{"formula": "amorphous InGaZnO4 (cooled at 3 K/ps)", "case": "In atom (bonded to 5 O; 3.95 Å from the defect) at an O vacancy holding two H (charge +2; as one H on metal and a hydroxyl; the missing O was bonded to 1 In, 1 Ga and 1 Zn; nearest metals In at 2.0 Å, Ga at 2.0 Å, Zn at 2.5 Å, Zn at 2.9 Å and Ga at 2.9 Å)", "xc": "r2SCAN meta-GGA", "remark": "not checked against measurements; a learned potential made the glass; without the cell's charged background, about 0.2 eV higher per unit of positive charge; with the core hole its sign may differ", "initial-state In 1s core-level binding energy shift relative to the In average in the defect-free film [eV]": 0.01, "In 1s BE shift (initial state only, same atom, defective minus pristine) [eV]": -0.06}